First-principles data

* bixbyite In₂O₃, gallium–molybdenum defect pair (GaIn–MoIn), charge +1, spin 1, on the In site with 6 O at a mean 2.18 Å and the In site with 6 O at a mean 2.19 Å, about C1 symmetry, nucleus: In with 6 O at 2.11 to 2.28 Å, 3.38 Å from the atom with the most spin: DD-PBE0 on HSE06 geometries e²Qq/h of ¹¹⁵In -93.4 MHz, spin density integrated over the atom's Voronoi cell 0.006 electrons